Li2NaP (R3m, no. 160); r²SCAN; m_e* 0.23 m₀